[r2SCAN on HSE06 geometries] rutile SnO2 in P42/mnm, Ru on Sn's site, charge +1, spin 3/2, about D2h symmetry, nucleus: Ru with 6 O at 1.95 to 1.98 Å, part of the defect and with the most spin (remark: transition-metal guests' couplings missed their lab check; the orbital term is left out, and may be large): ¹⁰¹Ru Fermi-contact hyperfine parameter = 63.0 MHz, ¹⁰¹Ru anisotropic hyperfine constant b (A∥ = a + 2b) = -1.16 MHz